Computed values

When InAu6O8Cl (Fm-3m) is calculated with r²SCAN, the nearest-neighbour bond length d(Au–O) is 2.08 Å, the nearest-neighbour bond length d(In–O) is 2.35 Å and the nearest-neighbour bond length d(Au–Cl) is 3.50 Å.